First-principles data

Cd3O4Zn in Pm, no. 6 (shear strain of +1.8% between the [001] and [010] directions) was studied in PET-OMAD-S (machine-learned potential), where its energy relative to the unstrained cell equals 0.248 meV/atom and its shear stress equals 0.294 GPa.
N2SiZn in R3m, no. 160 (biaxial ε∥ = -0.5%, (10-10) plane) was studied in rev-vdW-DF2, where its energy relative to the unstrained cell equals 0.601 meV/atom and its mean in-plane stress, positive in tension equals -1.761 GPa.
Within PET-OMAD-S+D3(BJ) (machine-learned potential), CuGaHg2STe3 in Cm, no. 8 (biaxial ε∥ = +1.2%, (001) plane) is found to have an energy relative to the unstrained cell of 1.078 meV/atom and a mean in-plane stress, positive in tension of 0.514 GPa.
HfGeO4 in I41/a (+2.4% biaxial strain in the (001) plane, other dimensions held) was studied in GGA-PBEsol, where its energy relative to the unstrained cell equals 20.99 meV/atom and its mean in-plane stress, positive in tension equals 12.92 GPa.
C4Si3Ti in P3m1, no. 156 (uniaxially strained by +2.4% along [1-100]) was studied in r²SCAN, where its energy relative to the unstrained cell equals 7.619 meV/atom and its uniaxial stress, positive in tension equals 9.300 GPa.
Within DFT-LDA, In3AlAs4 in P3m1 (+1.5% biaxial strain in the (0001) plane) is found to have an energy relative to the unstrained cell of 4.757 meV/atom and a mean in-plane stress, positive in tension of 1.911 GPa.
Within HSE06+D3(BJ), Hf4S5Te3 in Pm (+1.6% uniaxial strain along [100]) is found to have an energy relative to the unstrained cell of 2.101 meV/atom and a uniaxial stress, positive in tension of 1.774 GPa.
I3PZn3 in Pm, no. 6 (uniaxially strained by -2.4% along [100]) was studied in r²SCAN, where its energy relative to the unstrained cell equals 3.470 meV/atom and its uniaxial stress, positive in tension equals -1.553 GPa.
Within PET-OMat-S (machine-learned potential), Hg4MgSe4Te in I-4m2, no. 119 (biaxial ε∥ = +1.2%, (001) plane) is found to have an energy relative to the unstrained cell of 1.037 meV/atom and a mean in-plane stress, positive in tension of 0.446 GPa.
NiAs-type BaO in P63/mmc (-1% biaxial strain in the (10-10) plane) was studied in AM05, where its energy relative to the unstrained cell equals 1.778 meV/atom and its mean in-plane stress, positive in tension equals -1.413 GPa.
AsGa2In3P4 in Imm2, no. 44 (-1.5% (001) biaxial strain, out-of-plane dimension fixed) was studied in GGA-PBEsol, where its energy relative to the unstrained cell equals 5.373 meV/atom and its mean in-plane stress, positive in tension equals -2.503 GPa.
Al4SiC4 in P63mc (+2.25% uniaxial strain along [11-20], other dimensions held) was studied in GGA-PBEsol, where its energy relative to the unstrained cell equals 6.120 meV/atom and its uniaxial stress, positive in tension equals 7.593 GPa.
2H-WTe2 in P63/mmc (-1% uniaxial strain along [0001]) was studied in r2SCAN+rVV10, where its energy relative to the unstrained cell equals 0.409 meV/atom and its uniaxial stress, positive in tension equals -0.467 GPa.
Within PBEsol+D3, γ-InSe (uniaxially strained by -1.5% along [1-100]) is found to have an energy relative to the unstrained cell of 1.086 meV/atom and a uniaxial stress, positive in tension of -0.820 GPa.
Within PET-OMAD-S (machine-learned potential), AlB2N3 in Imm2, no. 44 (uniaxially strained by -0.5% along [010]) is found to have an energy relative to the unstrained cell of 0.299 meV/atom and a uniaxial stress, positive in tension of -2.712 GPa.
CsI4Li2Rb in Imm2, no. 44 (biaxial ε∥ = +1%, (100) plane) was studied in r²SCAN, where its energy relative to the unstrained cell equals 0.593 meV/atom and its mean in-plane stress, positive in tension equals 0.226 GPa.